DFT results

| Formula | System | Method | Remark | Bader charge of Mo (ground state) [e] | Bader charge of Mo (with the core hole, counting its charge) [e] |
|---|---|---|---|---|---|
| uncovered (110) face of molybdenum | surface Mo atom (bonded to 10 Mo, and to 2 C and Co of the adsorbate; 0.2 Å above the adsorbate-free surface's top heavy atom) beside intact adsorbed CoCp2, adsorption density 0.89 nm⁻² | r²SCAN on r²SCAN+rVV10 geometries | partly dissociated, with a bond stretched by over 18% | 0.34 | -0.11 |